DFT results

When the N$_{O}$–Ge$_{Zr}$ complex in baddeleyite (ZrO$_{2}$) is calculated with PBE0, the E(+4/+3) - E$_{VBM}$ is 1.42 eV, the E(+3/+1) - E$_{VBM}$ is 2.49 eV, the E(+1/-1) - E$_{VBM}$ is 2.57 eV and the E(-1/-3) - E$_{VBM}$ is 4.60 eV.
When the (10-1) surface of CuAuSe4 (P21/m) (ending in Se over 2 Se, from the bulk band edges) is calculated with hybrid DFT (HSE06), the VBM depth below vacuum is 5.49 eV.
We ran DFT (r2SCAN) on Ag(AsF$_{6}$)F (Pnma) and found that its calculated energy band gap is 1.06 eV.
When Ga on Hf's site next to Sc on Hf's site in HfZrO4 (Pc) (an ordered alloy) is calculated with DFT (r2SCAN), the E$_{b}$ (positive = bound) for (Ga$_{Hf}$–Sc$_{Hf}$)$^{-2}$ from Ga$_{Hf}^{-1}$ + Sc$_{Hf}^{-1}$ is -0.12 eV.